DFT results

When europium incorporated on the calcium sublattice in double perovskite Ba₂CaTeO₆ is calculated with r2SCAN with HSE06 band edges (remark: further charges may be stable), the 300 K emission peak width (FWHM) for capture of a VBM hole by the 0 charge state is 0.60 eV.
When carbon incorporated on the oxygen sublattice in Ba8 In8 O19 [Cm, monoclinic] (site multiplicity 4, Wyckoff letter b, coordinates 0.28, 0.39, 0.22) is calculated with r2SCAN with HSE06 band edges, the 300 K emission peak width (FWHM) for capture of a CBM electron by the +3 charge state is 0.47 eV.
We ran r2SCAN with HSE06 band edges on oxygen incorporated on the phosphorus sublattice in Al2 Ga3 P3 S3 [Pmm2, orthorhombic] (Wyckoff site 2g, x = 0, y = 0.17, z = 0.24) (remark: further charges may be stable) and found that its 300 K emission peak width (FWHM) for capture of a VBM hole by the -1 charge state is 0.50 eV.
We ran r2SCAN with HSE06 band edges on oxygen incorporated on the sulfur sublattice in hexagonal Ga₂S₃ (site 6a: 0.01 0.67 0.71) and found that its 300 K emission peak width (FWHM) for capture of a CBM electron by the +1 charge state is 0.40 eV.
We ran r2SCAN with HSE06 band edges on a missing sulfur atom in K1 Na1 S1 [Pnma, orthorhombic] (remark: further charges may be stable) and found that its 300 K emission peak width (FWHM) for capture of a CBM electron by the +2 charge state is 0.46 eV.
When a missing aluminum atom in Al1 Ga1 O3 [R32, rhombohedral] is calculated with r2SCAN with HSE06 band edges, the 300 K emission peak width (FWHM) for capture of a CBM electron by the -2 charge state is 0.77 eV.
We ran r2SCAN with HSE06 band edges on fluorine incorporated on the oxygen sublattice in 6H-Ba₄Ta₂O₉ [P6₃/m, hexagonal] (site multiplicity 6, Wyckoff letter h, frac. coords 0.47 0.05 0.25) and found that its 300 K emission peak width (FWHM) for capture of a VBM hole by the 0 charge state is 0.76 eV.
We ran r2SCAN with HSE06 band edges on Co on Mg's site in Ag2MgGeO4 [I-4] (remark: further charges may be stable) and found that its 300 K emission peak width (FWHM) for capture of a VBM hole by the 0 charge state is 0.45 eV.
We ran r2SCAN with HSE06 band edges on nitrogen incorporated on the oxygen sublattice in ilmenite MgSnO₃ and found that its 300 K emission peak width (FWHM) for capture of a VBM hole by the -1 charge state is 0.64 eV.
When chromium incorporated on the magnesium sublattice in Cd1 Mg1 Se4 Zn2 [I4̄2m, tetragonal] is calculated with r2SCAN+rVV10 with HSE06 band edges, the 300 K emission peak width (FWHM) for capture of a CBM electron by the +1 charge state is 0.30 eV.
When Co on Ga's site in CdGa4P4S [R3m] (site 3a at 0 0 0.2) is calculated with r2SCAN with HSE06 band edges (remark: further charges may be stable), the 300 K emission peak width (FWHM) for capture of a VBM hole by the -2 charge state is 0.26 eV.
We ran DD-RSH-CAM on molybdenum incorporated on the vanadium sublattice in zircon-type ScVO₄ (remark: further charges may be stable) and found that its 300 K emission peak width (FWHM) for capture of a VBM hole by the 0 charge state is 0.86 eV.